Calculated properties

| Crystal | Space group | Case | Theory | Remark | Result |
|---|---|---|---|---|---|
| SrCl2 | Pnnm | (010) face, 16.6 Å slab | HSE06@PBE | - | conduction band minimum below the vacuum level 2.2 eV |
| ordered Hf0.5Zr0.5Si | Pmn21 | (100) face, 3.8 Å slab | PBEsol | - | work function 4.0 eV |
| H4CdZnO4 | P2/m | isolated sheet, layer count 1 | rev-vdW-DF2 | - | energy of cleavage 0.5 J/m2 |
| chalcopyrite AgGaTe2 | - | (110) face, 8.9 Å slab | SevenNet-l3i5 (machine-learned potential) | - | surface energy σ 0.2 J/m2 |
| In3PAs2 | Pmm2 | Ge substituting for P, 1 in 4 | WC | doubtful: it includes the strain energy of another functional's geometry | substitutional energy 1.2 eV |
| Ti2Pt2GeSi | R3m | Si-site B (B_Si), 1 out of 4 | PBEsol | - | substitutional energy 3.1 eV |
| ordered Ge0.25Si0.75O2 | P2/m | Si-site B (B_Si) (site 1 of 2), 1 out of 12 | PBEsol | - | substitutional energy 5.4 eV |
| IrRhAl2 | P4/mmm | (110) face, 8.4 Å slab | r²SCAN+rVV10 | doubtful: it includes the strain energy of another functional's geometry | surface energy σ 2.4 J/m2 |
| CrGeTe2 | - | (10-10) film, about 11 Å thick (on the ordered crystal's own axes), with S for the outermost Te | PBE | - | average nearest-neighbor distance 2.609 Å; z_max − z_min of the atomic positions 8.853 Å; distance from a substituted site to the nearest host atom in the film 2.316 Å |
| gamma-LiAlO2 | - | (001) face, 4.7 Å slab | HSE06 | - | ionization energy 7.2 eV |
| PtSeTe | P3m1 | isolated sheet, N = 2 layers | rev-vdW-DF2 | - | near-Fermi-level density of states (DOS, window half-width ≈ 0.2 eV) 0.245 states/eV per atom |
| CdZnSSe | P3m1 | (11-20) face, 8.1 Å slab | PBEsol | - | average nearest-neighbor distance 2.361 Å; film thickness measured between the outermost atomic centers 6.480 Å; minimum atomic pair distance r_min 2.242 Å |
| ScCoTe | F-43m | (110) face, 8.6 Å slab | PBEsol | doubtful: it includes the strain energy of another functional's geometry | surface energy σ 1.4 J/m2 |
| TiAs | P63/mmc | neutral Ti interstitial (Ti_i), supercell of 32 atoms | revTPSS | - | near-Fermi-level density of states (DOS, window half-width ≈ 0.4 eV) 0.587 states/eV per atom |
| MnP-type PdSi | Pnma | (100) face, 8.3 Å slab | PBEsol | - | electronic DOS g(E_F) 0.332 states/eV per atom |
| CsNa2BO3 | Pmmn | - | PBE | - | E_f -1.9 eV/atom |